amorphous In-Ga-Zn-O (In:Ga:Zn = 10:1:1), Zn atom (bonded to 4 O; 3.82 Å from the defect) at an O vacancy (charge 0; the missing O was bonded to 3 In and 1 Ga; nearest metals Ga at 1.5 Å, In at 2.2 Å, In at 2.2 Å, In at 2.8 Å and In at 3.6 Å) by r2SCAN (remark: such values missed their lab check; a learned potential made the glass; the structure isn't a minimum in HSE06; includes a lasting rearrangement of the glass) -> ⁶⁷Zn C_Q 25.8 MHz, asymmetry parameter of the nuclear quadrupole interaction 0.79